Crystal, Space group, System, Functional, Result
Cu2Ga2TeS3, C2, Ga on Cu's site, HSE06, transition level above valence band (+2/0) 0.94 eV; transition level below conduction band (+2/0) 0.83 eV
Se2S, "C2, #5", substitutional oxygen impurity at the sulfur site (OS), r2SCAN+rVV10 with HSE06 band edges, transition level above valence band (0/-1) 1.57 eV; transition level below conduction band (0/-1) 0.48 eV; transition level above valence band (-1/-2) 1.74 eV; transition level below conduction band (-1/-2) 0.31 eV